L12 Ni₃Fe (111) surface (space group Pm3̄m, No. 221), 8.2 Å thick film by BLYP → net spin moment 1.22 μ_B/atom
Co2B (space group I4/mcm), (101) surface, 6.4 Å film by DFT (LDA) → net spin moment 0.63 μ_B/atom
MnReNi₄In₂ (space group P4/mmm, No. 123) by DFT-PBE → net spin moment 0.59 μ_B/atom
Fe₃Co₂, film, in (0001) orientation,, parent-cubic {111} orientation, with a thickness of about 8 Å by DFT (LDA) → net spin moment 2.24 μ_B/atom
K₂MoCl₆ (potassium hexachloromolybdate(IV)) (space group Fm3̄m, No. 225), (111) facet, 5.6 Å thick film by DFT-PBEsol → net spin moment 0.22 μ_B/atom
CrNbSe₄ (space group Pmn2₁, No. 31) by DFT-PBE → net spin moment 0.43 μ_B/atom
RhCo (112̄0) surface (space group R3̄m, No. 166), 7.9 Å thick film by DFT-PBE → net spin moment 1.27 μ_B/atom
CsCl-type GdCd (space group Pm-3m) by DFT-PBEsol → net spin moment 3.79 μ_B/atom
BiCrS₂Br₂ (space group Pmm2, No. 25), atomically thin sheet, 2-layer slab by rev-vdW-DF2 → net spin moment 0.50 μ_B/atom
HoN (space group Fm-3m) by DFT (LDA) → net spin moment 2.00 μ_B/atom; vs experiment: saturation moment per atom 4.6 μB (0 K)
CrSe (chromium(II) selenide) (space group P6₃/mmc, No. 194), (112̄0) facet, 3.7 Å thick film by DFT-PBE (remark: not the ground state) → net spin moment 1.66 μ_B/atom
L10 PtFe (110) surface, 3.8 Å thick film by DFT-PBEsol → net spin moment 1.79 μ_B/atom
Na₂NiGaF₇ (space group Imma, No. 74) by DFT-PBEsol (remark: not the ground state) → net spin moment 0.18 μ_B/atom
MnAsO₃ (space group R3m, No. 160) by DFT (LDA) → net spin moment 0.80 μ_B/atom
FeCo₂Ni₃ (110) surface (space group P4mm, No. 99), 3.5 Å thick film by DFT-PBEsol → net spin moment 1.45 μ_B/atom
Cr (chromium metal) (space group Im3̄m, No. 229), (001) facet, 9.8 Å thick film by vdW-DF2 (remark: doubtful) → net spin moment 0.53 μ_B/atom
WMo2Si6, (001) film, about 10 Å thick ({100} on the underlying tetragonal axes), with Ti for the outermost Mo by DFT-PBE → net spin moment 0.02 μ_B/atom
Fe2CoNi2 (space group I4/mmm) by DFT-PBE → net spin moment 1.57 μ_B/atom
MgNiO₂ (101̄0) surface (space group R3̄m, No. 166), 3.5 Å thick film by DFT-PBE → net spin moment 0.50 μ_B/atom
2H-VS2 (space group P63/mmc), sheet, 1 layer by PBE+D3(BJ) → net spin moment 0.32 μ_B/atom
MnNiP (space group Pnma), (010) surface, 5.2 Å film by DFT (LDA) → net spin moment 0.78 μ_B/atom
FePS₃ (iron phosphorus trisulfide) (space group C2/m, No. 12), atomically thin sheet, thickness 1 layer by DFT (LDA) (remark: doubtful: the k-mesh, or the interpolation on it, may be too coarse) → net spin moment 0.75 μ_B/atom
ReWS₃Se (space group P3m1, No. 156) by PBE+D3(BJ) → net spin moment 0.08 μ_B/atom
VO₂ (vanadium dioxide), film, in (001) orientation,, approximately 7 Å thick by revPBE → net spin moment 0.20 μ_B/atom